First-principles data

Task: estimate the HSE06 ΔSCF on r2SCAN+rVV10 geometries result for an O atom (in C7H12NOZr; bonded to H and Zr) of the adsorbed product of the step O-Zr(C5H5)(NMe2)2* + H2O → O-Zr(C5H5)(NMe2)(OH)* + HNMe2 (earlier: ZrCp(NMe2)3 binds at O-H and loses NMe2 as HNMe2) on amorphous InGaZnO4 surface at a coverage of 6.9 OH per nm² (coverage = 0.86/nm2) (remark: not checked against measurements; one small patch, and a learned potential made the glass; the surface is metastable, as it has a lower form; the product may have lower forms).
Answer: core-level O 1s binding-energy shift (relative to O bonded to 2 H in gaseous H2O) -4.21 eV

Task: estimate the hybrid DFT (HSE06) result for interstitial Mn diffusion in zircon-type ZrSiO4 (path: the lowest for long-range travel along one line, charge +3) (remark: not checked against measurements).
Answer: migration barrier 0.73 eV and migration volume (positive if pressure raises the barrier) 0.9 Å³

Q: What does rev-vdW-DF2 give for Rh(PF3) adsorbate on RhSi(011) in the MnP structure type (axis setting b < a < c), Si-terminated and precovered with 15.2 Si atoms per nm² (1.58 nm² surface supercell) (remark: this method missed its lab check on clean surfaces)?
A: The formation energy (against Rh(s), HF(g), PH3(g) and H2(g)) is -3.75 eV and the change in adsorption energy from the clean surface (positive if weaker) is -1.19 eV.

Task: estimate the HSE06 ΔSCF on r2SCAN geometries result for antisite P on the In sublattice adjacent to a Cd-on-In substitution in zinc-blende indium monophosphide (charge +1, atom: Cd with 4 P at 2.52 to 2.67 Å, part of the defect) (remark: such values missed their lab check, which had only other elements; one k-point can split like atoms by about 0.3 eV).
Answer: core-level Cd 3d binding-energy shift (relative to Cd on In's site at charge -1) 0.62 eV

Q: What does PBEsol ΔSCF on HSE06 geometries give for a Si atom (bonded to 4 O at 1.59 to 1.67 Å; 4.8 Å from the defect's centre; 1.3 Å into the amorphous SiO2 from the interface) at interstitial H (charge +1; 2.3 Å into the amorphous SiO2 from the interface) in a stack of amorphous Al2O3 on amorphous SiO2 (remark: atoms' shifts narrowly missed their lab check; one small model of the interface; includes a wider rearrangement of the stack; the frozen core made Si's shifts 12% too large in test molecules)?
A: The core-level Si 2p binding-energy shift (relative to the same atom without the defect) is 0.32 eV, the initial-state part of the Si 2p shift (relative to the same atom without the defect) is 0.31 eV and the final-state (screening) part of the Si 2p shift (relative to the same atom without the defect) is 0.01 eV.

Task: estimate the binary-encounter-Bethe (BEB) theory on G0W0 levels//ωB97X-D3(BJ) result for gaseous Ru(PF3)5 (name: pentakis(trifluorophosphine)ruthenium) (remark: not checked against measurements).
Answer: total electron-impact ionization cross section at 70 eV 32.3 Å², total electron-impact ionization cross section at 100 eV 34.2 Å², total electron-impact ionization cross section at 200 eV 30.8 Å², total electron-impact ionization cross section at 500 eV 20.1 Å² and total electron-impact ionization cross section at 1000 eV 12.7 Å²

Q: What does rev-vdW-DF2 give for the band of the Hf-Cl stretch of Cl bonded to Hf (the higher in wavenumber of 2 such; one mode per cell) at the reacting site after the step Ge-O-H* + HfCl4 → Ge-O-HfCl3* + HCl (earlier: GeCl4 binds at O-H and loses Cl as HCl, then H2O replaces the grafted group's Cl with OH, releasing HCl (three times)) on OH-terminated α-cristobalite SiO2(101) with 4.9 single Si-OH groups per nm² (1.6 nm² supercell) (remark: the product may have lower forms)?
A: The mean length of the stretching bonds is 2.312 Å.

Q: What does PBEsol ΔSCF on r2SCAN+rVV10 geometries give for a C atom (bonded to 3 F and C; one of 2 alike) of intact adsorbed hexafluoroacetylacetone (enol) on bare (110)-oriented tantalum surface (coverage = 0.81/nm2) (remark: not checked against measurements)?
A: The core-level C 1s binding-energy shift (relative to C bonded to 3 F and C in gaseous Hhfac, a mean over 2 such atoms, after adding the adsorbate-free surface's work function) is -2.41 eV.

Q: What does DFT (r2SCAN) give for the recoil ejection of GeO from the surface of initially clean Ge(100)-p(2×2) (asymmetric dimers) with 18.8 O/nm² added (outward kick normal to the surface on all of GeO including shared ligands, 3 Ge-O and 1 O-Ge bonds to the surface, Ge 1.11 Å below the highest atom, A = 1.28 nm², T = 0 K)?
A: The mean length of its Ge-O bonds to the surface (before the kick) is 1.78 Å, the length of its O-Ge bond to the surface (before the kick) is 1.83 Å, the Ge-O bond length within the group (before the kick) is 1.74 Å, the total Bader charge of the group (before the kick) is 1.13 e and the mean Bader charge of the O bonded to it (before the kick) is -1.17 e.

Task: estimate the optB86b-vdW on r2SCAN geometries result for Ge diffusion via vacancies in Nb4N3 (I4/mmm, tetragonal) (Nb-site species + V_Nb pair, chemical-potential range cut off by elemental precipitation or spontaneous vacancies, stability against other compounds not imposed) (remark: the same calculation in r2SCAN missed its lab check; diffusion in real samples may be far faster).
Answer: activation energy of diffusion with equilibrium vacancies (Nb-rich) 5.12 eV and activation energy of diffusion with equilibrium vacancies (N-rich) 3.11 eV

Task: estimate the PBE0-D3(BJ) on r2SCAN+rVV10 geometries result for the reaction Si-O + H2 → Si-H + H-O of one molecule with one Si-O bond in amorphous phase of Hf2Si2O5N2 (single typical site: bond length 1.63 Å, Si under attack with 1 O and 3 N neighbors, departing O with 2 Si neighbors and a bond angle of 132°) (remark: not checked against measurements; a learned potential made the glass; the search is unsure in glasses with a metal).
Answer: energy of the molecule beside the bond before it reacts (relative to the free gas and the empty glass) -0.25 eV

Q: What does r2SCAN on HSE06 geometries give for a Hf-on-Al substitution adjacent to a C-on-N substitution in wurtzite aluminium nitride (P6_3mc, hexagonal) (charge -1, spin 1/2, about Cs symmetry, nucleus: Al with 1 C at 1.90 Å and 3 N at 1.90 to 1.91 Å, 3.22 Å from the atom with the most spin) (remark: the isotropic part lacks core polarization)?
A: The isotropic ²⁷Al hyperfine coupling a is 30.2 MHz and the axial ²⁷Al hyperfine coupling b (A∥ = a + 2b) is 0.92 MHz.

Q: What does LAK on r2SCAN geometries give for an O atom (bonded to 2 In and 2 Ga; 2.72 Å from the defect) at an O vacancy holding two H (charge 0; as two H on metals; the missing O was bonded to 3 Ga; nearest metals Ga at 1.9 Å, Ga at 2.3 Å, Ga at 2.4 Å, Ga at 2.9 Å and Ga at 3.0 Å) in amorphous In-Ga oxide (In:Ga = 1:2) (remark: such values missed their lab check; a learned potential made the glass)?
A: The quadrupole coupling C_Q of ¹⁷O is -1.42 MHz.

Task: estimate the DFT (r2SCAN) result for interstitial O near the interface of amorphous SiO2 on amorphous InGaZnO4 (model 2) (1.1 Å into the amorphous SiO2 from interface 2, bonded to 1 In + 1 O at charge +1, bonded to 3 In at charge -2) (remark: one site in one model; shallow levels aren't counted; includes a wider rearrangement of the stack; the defect moves or rebonds away from this site; its depth differs with its charge).
Answer: stable charge with the Fermi level at the VBM of amorphous InGaZnO4 1 e and stable charge with the Fermi level at the CBM of amorphous InGaZnO4 -2 e

Q: What does PBEsol on r2SCAN geometries give for Ge diffusion via vacancies in titanium monosilicide (Pnma, orthorhombic) (replacing silicon, paired with a silicon vacancy, with b < c < a) (remark: the same calculation in r2SCAN missed its lab check)?
A: The activation energy of diffusion at a fixed vacancy concentration is 2.84 eV.

Q: What does LAK on r2SCAN geometries give for a metal with a share of the trapped electrons at an O vacancy holding one H (charge -1; with two electrons trapped on metals) in amorphous In-Ga-Zn oxide (In:Ga:Zn = 1:3:2) (remark: such values missed their lab check; a learned potential made the glass; some sites may ionize in a larger cell; some sites include a lasting rearrangement of the glass; most sites are probably less stable than at charge +1)?
A: The size of the quadrupole coupling C_Q of ⁶⁷Zn (mean over 11 sites where that is Zn) is 24.4 MHz, the size of the quadrupole coupling C_Q of ⁶⁷Zn (lowest of 11 sites where that is Zn) is 12.3 MHz, the size of the quadrupole coupling C_Q of ⁶⁷Zn (highest of 11 sites where that is Zn) is 45.7 MHz, the scatter (1σ) of the size of the quadrupole coupling C_Q of ⁶⁷Zn (over 11 sites where that is Zn) is 13.6 MHz, the size of the quadrupole coupling C_Q of ⁶⁷Zn (mean over the 3 sites where it's bonded to 2 O) is 44.5 MHz and the size of the quadrupole coupling C_Q of ⁶⁷Zn (mean over the 8 sites where it's bonded to 3 O) is 16.8 MHz.

Q: What does rev-vdW-DF2 give for the conversion of adsorbed CCHCH2O and adsorbed oxygen into adsorbed CCHCHO and adsorbed OH on Pt(111) (remark: this method missed its lab check)?
A: The activation barrier from the separately adsorbed reactants is 1.15 eV.

Q: What does r2SCAN on HSE06 geometries give for a substitutional Li impurity in diamond (carbon) (charge +1, spin 1, about C3v symmetry, nucleus: C with 4 C at 1.54 to 1.55 Å, 2.36 Å from the atom with the most spin, mean of 3 alike) (remark: may be spin-contaminated)?
A: The net spin on the atom (in its Voronoi cell) is 0.041 electrons.

Q: What does DFT (r2SCAN) give for Pd solute atom at the Σ9 (221) symmetric tilt grain boundary about the [1-10] axis in body-centred cubic Mo (one solute per 0.89 nm² of boundary area) (remark: not checked against measurements)?
A: The free-surface segregation energy from a substitutional site in bulk Mo (negative if bound) (solute at its most stable site on either fracture surface) is -1.97 eV.

Q: What does binary-encounter-Bethe (BEB) theory on G0W0 levels//ωB97X-D3(BJ) give for gaseous TeO2F2 (name: difluorodioxotellurium) (remark: not checked against measurements)?
A: The total electron-impact ionization cross section at 200 eV is 7.65 Å², the total electron-impact ionization cross section at 500 eV is 4.90 Å² and the total electron-impact ionization cross section at 1000 eV is 3.07 Å².

Q: What does DFT (r2SCAN) give for Si on Ga's site next to a vacancy of Ga in zinc-blende GaAs (F-43m) (charge 0, Cs symmetry, atom: the defect's Si, with 4 As as neighbours) (remark: the ground state's spin is unsure)?
A: The on-site force constant (stiffest axis, with all other atoms held) is 12.2 eV/Å², the on-site force constant (middle axis, with all other atoms held) is 11.3 eV/Å² and the on-site force constant (softest axis, with all other atoms held) is 10.8 eV/Å².

Task: estimate the RPBE ΔSCF on r2SCAN+rVV10 geometries result for an O atom (in C5MoO5; bonded to C; one of 2 alike) of reacted Mo(CO)6 (split into C5MoO5 (on Ni) and CO (on Ni)) on bare Ni(111) (coverage 1.20 per nm²) (remark: its lab check passed, but had no case like this; other products may be lower; a charge-transfer final state, so the main line may lie higher).
Answer: core-level O 1s binding energy (from the Fermi level, calibrated to one measured line) 532.14 eV

Q: What does rev-vdW-DF2 give for Al(CH3)2Cl* → Al(CH3)2* + Cl* on Al/Ni-terminated NiAl(110) with 8.5 preadsorbed CO per nm² (0.94 nm² surface supercell) (remark: this method missed its lab check on clean surfaces' barriers; the saddle has no imaginary mode on a rigid slab; it binds differently on the clean surface)?
A: The energy of the transition state less that on the clean surface, both relative to the gas is 0.73 eV.

Task: estimate the hybrid DFT (HSE06) result for near-interface P_C–H complex in the SiO2/4H-SiC(11-20) system (interface 1, 2.1 Å inside the 4H-SiC) (remark: one site in one model).
Answer: net spin moment (charge state -1) 1 μB and largest Hirshfeld spin of one atom, on C (charge state -1) 0.51 μB